Calculated properties

trigonal Sn3CuNi3Zr3 (space group P3m1); r²SCAN; net magnetization: 0.00 μB/atom
InP doped with zinc to a concentration of 1×10¹⁵ cm⁻³ at a strain of +0.6%; effective-mass theory with HSE06 parameters and dopant level; EB: 36.0 meV